formula	system	method	remark	lower limit of log10 of the uptake rate on W(110) over that on Si3N4 (550 °C)	upper limit of log10 of the uptake rate on W(110) over that on Si3N4 (550 °C)
bare W(110) versus amorphous Si3N4 with 4.3 NH2 and 4.3 NH per nm²	initial uptake of MoCl5 after the inhibitor butyl(dimethylamino)dimethylsilane (100 Pa; a layer with a one-molecule gap in each cell wherever it stays), precursor at 10 Pa	transition-state theory on rev-vdW-DF2//r2SCAN+rVV10 (no better than guessing on published processes)	this method missed its lab check on sticking probabilities; first steps on ideal surfaces, not a film's selectivity; one patch of a glass that a learned potential made; the limits are for a further step that takes 1 s or no time; the slab has a lower form; this approach missed its lab check on selectivity; uptake on Si3N4 may be too high; uptake on W(110) is rough	0.4	1.4